1. barium zinc oxide Ba3ZnO4 [R-3c], temperature: 900, bands: hse06, carriers: holes, doping: 19: AMSET without the carriers' screening of phonons (r²SCAN's bands fitted to HSE06's, with spin-orbit coupling) AMSET-predicted Seebeck coefficient α at nh = 10¹⁹ cm⁻³ and T = 900 K 593 uV/K, peak thermoelectric power factor (PF) for holes calculated with AMSET at 900 K 2.6 μW/(cm K²), p-type PF_max (AMSET, best axis, 900 K) 2.7 μW/(cm K²), p-type power factor anisotropy at 900 K (AMSET, best-axis peak over worst-axis value at the same doping) 1.3, p-type zT_max at 900 K for an assumed κ_lat 0.21